With LAK with a full core hole on r2SCAN geometries, we obtain for an O atom (neighbours Ga at 1.85 Å (which has 4 O), Ga at 1.86 Å (4 O), Ga at 1.97 Å (4 O)) in reduced-density amorphous InGaZnO4 (ρ = 4.75 g cm⁻³) (defect-free quenched configuration #8, spectral broadening 1 eV, measured ZnO peak used as the energy calibration standard) (remark: such values missed their lab check; a learned potential made the glass) an onset of the O K-edge absorption (where the cross-section reaches 0.25 Mb) of 532.75 eV, a centroid of the O K-edge absorption (over 528 to 548 eV) of 538.73 eV, a peak energy of the O K-edge absorption (1st of 2 peaks) of 535.1 eV and a peak energy of the O K-edge absorption (2nd of 2 peaks) of 539.9 eV.